GGA-PBEsol predicts that substitutional P on the Ir site at the Σ3 (112)[1-10] symmetric tilt grain boundary of CsCl-type IrAl (one solute atom per 0.88 nm²) (remark: not checked against measurements) has an impurity segregation energy at the most favourable site with respect to a substitutional lattice site in bulk IrAl (negative = exothermic) of -0.93 eV.